Calculated properties

With HISS, we obtain for an As dangling bond (backed by one Al, one Ga and one In) with added F near the interface of Al2O3 on As-terminated In0.5Ga0.5As(001) (0.8 Å into the In0.5Ga0.5As from interface 2, the lower As-terminated (001) face of In0.5Ga0.5As against Al2O3) (remark: one site in one model; a lower structure may be missing; the passivant doesn't stay bonded at the defect; the defect moves or rebonds away from this site; the same calculation in HSE06 missed its lab check) a (-1/-2) charge transition level above the VBM of In0.5Ga0.5As of 0.56 eV.